Simulation summary

Within r²SCAN, V₅O₆ in P-1 (element: Li) is found to have an average binding energy per Li atom in the voids of 1.35 eV, an average lithium insertion voltage of 1.35 V, a relative volume change on filling with lithium of 1.5 %, an energy above the convex hull of competing phases when fully loaded with lithium of 15 meV atom⁻¹ and a largest linear strain of the host on filling with lithium of 2.0 %. NbLi₃O₄ in C2/m (element: Li) was studied in r²SCAN, where its average binding energy per Li atom in the voids equals 0.03 eV, its average lithium insertion voltage equals 0.03 V, its relative volume change on filling with lithium equals -1.4 %, its number of Li atoms inserted per formula unit equals 1 and its energy above the convex hull of competing phases when fully loaded with lithium equals 89 meV atom⁻¹. Nb₂O₃ in R-3 (element: Li) was studied in r²SCAN, where its average binding energy per Li atom in the voids equals 1.02 eV, its average lithium insertion voltage equals 1.02 V, its relative volume change on filling with lithium equals -1.8 %, its number of Li atoms inserted per formula unit equals 1.5 and its energy above the convex hull of competing phases when fully loaded with lithium equals 181 meV atom⁻¹. NbTa₂O₈ in P2 (element: Li) was studied in r²SCAN, where its average binding energy per Li atom in the voids equals 4.02 eV, its average lithium insertion voltage equals 4.02 V, its relative volume change on filling with lithium equals -4.5 %, its number of Li atoms inserted per formula unit equals 1 and its energy above the convex hull of competing phases when fully loaded with lithium equals 35 meV atom⁻¹.